## Ge monovacancy in the vicinity of the Si₀.₅Ge₀.₅(001)/SiO₂ interface with Si₀.₅Ge₀.₅ epitaxially strained to Si, depth in Si₀.₅Ge₀.₅ = 6.4 Å relative to interface 1, first-shell neighbours 2×Ge, 2×Si
TASK results
remark: one site in one model; shallow levels aren't counted; a nearby site is lower; a lower state of another sort isn't counted
thermodynamically stable charge state for EF at the Si₀.₅Ge₀.₅ valence band maximum: 0.00 e
stable charge state at the CBM of Si₀.₅Ge₀.₅: -2 e